Within DFT (r2SCAN), ceria (CeO2) (space group Fm-3m) (+2% biaxial strain in the (001) plane, other dimensions held) is found to have a lowest optical phonon frequency at Γ (imaginary shown as negative) of 237.7 cm-1. intermetallic ScPd₃ (space group #221) (on the lattice of TiPd3) was studied in DFT (PBEsol), where its average DOS within approximately ±0.2 eV of the Fermi level equals 0.684 states/eV per atom and its avg. Fermi velocity v_F equals 3.722 10⁵ m/s. intermetallic NiIr₃ (space group #123) was studied in PET-OMat-S (machine-learned potential), where its formation energy from the elements equals 0.02 eV/atom. Within DFT (LDA), sphalerite-type CdTe (+1.5% biaxial strain in the (001) plane) is found to have a m_e* of 0.05 m0. Experiment gives unstrained CdTe (F-43m) an electron mass of 0.11 m_e (298 K).